Calculated properties

DFT-PBEsol run on CrB3 (R-3m) finished: V/N = 7.8 Å³ per atom
DFT (r2SCAN) run on Zn2Sn2Sb3P (C2) (remark: doubtful: the gap is so narrow that the bands may be inverted) finished: electron band mass = 0.03 m₀
DFT-PBEsol run on Ga5AlP3As3 (P3m1) finished: elastic stiffness constant C13 = 37.19 GPa, elastic stiffness constant C33 = 156.9 GPa, elastic stiffness constant C44 = 41.32 GPa, Poisson's ratio (Voigt–Reuss–Hill average) = 0.248, Vickers hardness HV from an empirical formula = 7.063 GPa, aggregate compressional wave velocity VP = 5.580 km s⁻¹
PET-OMat-S (machine-learned potential) run on MgZr2N (R3m) finished: ΔHf = -0.90 eV/atom
DFT (r2SCAN) run on Ba2Sc2P2N (I4/mmm) (remark: doubtful: it relaxed to a cell whose proportions differ from the given one's by over 8%) finished: V/N = 28.7 Å³ per atom
DFT (r2SCAN) run on SnSe2O6 (P21/c), (100) biaxial strain, ε = -2.4% finished: ΔE vs. the undeformed cell = 3.015 meV/atom, avg. in-plane stress (+ = tension) = -1.413 GPa
hybrid DFT (HSE06) run on Mo2Ru2CoIrSi6 (Fmm2) finished: V/N = 14.9 Å³ per atom
DFT (LDA) run on antiperovskite Mg3NBi (remark: without LO-TO splitting) finished: highest optical phonon frequency at Γ = 431 cm⁻¹
PET-MAD-S 1.6 (machine-learned potential) run on K6Cu2IBr3 (C2) finished: ΔHf = -1.13 eV/atom
rev-vdW-DF2 run on ZrNH (F-43m) finished: calculated VBM–CBM gap = 1.71 eV
r²SCAN+rVV10 run on Co2Pt3Cu (P4/mmm) finished: net magnetization = 0.85 μB/atom
HSE06+D3(BJ) run on NbSnS2Se2 (P-3m1), (0001) biaxial strain, ε = -2.4% finished: calculated VBM–CBM gap = 0.00 eV
PET-OMAD-S (machine-learned potential) run on chalcopyrite BeSiAs2 (I-42d) (remark: without LO-TO splitting) finished: highest optical phonon frequency at Γ = 558 cm⁻¹
DFT (r2SCAN) run on Pb3SnSeTe3 (P4/mmm), (001) biaxial strain, ε = +2% finished: calculated minimum direct band gap = 0.181 eV
DSH run on InSe (indium monoselenide) (C2/m), (100) biaxial strain, ε = +1.5% finished: calculated VBM–CBM gap = 1.95 eV; vs experimental value: unstrained InSe (phase not stated): band gap = 1.2 eV
PET-MAD-S 1.6 (machine-learned potential) run on AgRb2GaF6 (P-3m1) finished: isotropic shear modulus μ (Hill approximation) = 9.90 GPa, VRH-averaged elastic modulus E = 25.72 GPa, elastic stiffness constant C11 = 37.10 GPa, elastic stiffness constant C12 = 12.48 GPa, elastic stiffness constant C13 = 4.68 GPa, elastic stiffness constant C33 = 80.40 GPa